Computed values

| compound | space group | case | method | remark | E_f [eV] |
|---|---|---|---|---|---|
| Ca-Sc-Ga compound CaScGa | P4/nmm | neutral point defect Va_Ca, 24-atom cell, from the pure elements | r2SCAN+SOC | doubtful: it includes the strain energy of another functional's geometry | 2.68 |
| Ti2Pd2Au2InAl | P-4m2 | neutral point defect Va_Al, 32-atom cell, from the pure elements | r²SCAN | - | 2.22 |
| Nb3AlC2N2 | P3m1 | neutral point defect N_C (site 1 of 2), 32-atom cell, from the pure elements | r²SCAN | - | -1.89 |
| Y8P3S4 | C2/m | neutral point defect Va_P (site 2 of 2), 30-atom cell, from the pure elements | r²SCAN | - | 4.05 |
| scandium indium aluminum nitride Sc4In2AlN7 | Imm2 | neutral point defect Va_N (site 4 of 7), 28-atom cell, from the pure elements | HSE | doubtful: it includes the strain energy of another functional's geometry | 3.39 |
| strontium aluminum arsenide SrAl2As2 | R-3m | neutral point defect Al_i, 35-atom cell, from the pure elements | PET-MAD-S 1.6 (machine-learned potential) | - | 1.67 |
| tantalum niobium molybdenum sulfide Ta2NbMoS8 | Pmm2 | neutral point defect Va_S (next to 1 Nb and 2 Ta), 24-atom cell, from the pure elements | r2SCAN+D3(BJ) | - | 2.76 |
| Ca4PdAg | P4/mmm | neutral Pd vacancy, 24-atom cell, from the pure elements | MACE-MPA-0 (machine-learned potential) | - | 1.87 |